formula  symmetry  case  functional  calculated E<sub>g</sub> [eV]
Ag<sub>2</sub>Te<sub>2</sub>Se (001)  C2/m  film 17.1 angstroms in thickness  hybrid DFT (HSE06)  0.00
Ti<sub>6</sub>CoCu (100)  I4/mmm  film 8.4 angstroms in thickness  hybrid DFT (HSE06)  0.00
ordered Mg<sub>0.4</sub>Cd<sub>0.6</sub>Se<sub>0.4</sub>Te<sub>0.6</sub>  Imm2  -  SCAN+rVV10  1.36
K<sub>2</sub>NaCrH<sub>6</sub>  Fm-3m  -  AM05  1.95
SrTcO3  C2/m  (100) surface, 12.2 Å film  hybrid DFT (HSE06)  1.67
NbMo<sub>3</sub>S<sub>4</sub>Se<sub>4</sub>  Cm  2D sheet, 2-layer stack  HSE06+D3(BJ)  0.00
HfNiGe<sub>2</sub> (100)  P4/nmm  film 7.6 angstroms in thickness  SOGGA  0.00
Bi<sub>2</sub>SbTe (11-20)  R-3m  film 6.9 angstroms in thickness  DFT (PBEsol)  0.00
ordered Sc<sub>3</sub>Hf<sub>0.5</sub>Zr<sub>0.5</sub>  Pmm2  -  DFT (PBEsol)  0.00
Pd<sub>2</sub>Cu (101)  I4/mmm  film 13.2 angstroms in thickness  r²SCAN+SOC  0.00
Pd5Sn  C2/m  (100) surface, 8.3 Å film  HSEsol  0.00
HfFe<sub>4</sub>Ge<sub>2</sub> (100)  P4<sub>2</sub>/mnm  film 3.5 angstroms in thickness  hybrid DFT (HSE06)  0.00
Sr5NbV3O15  P3m1  -  hybrid DFT (HSE06)  3.23
Re2SSeTe2  P-1  sheet, 3 layers  HISS  1.48
Co2Pt  I4/mmm  (110) surface, 3.7 Å film  hybrid DFT (HSE06)  0.00
Ca<sub>3</sub>Pd  -  thin (010)-oriented layer, approx. thickness 10 Å, La instead of the outermost Ca  TASK  0.00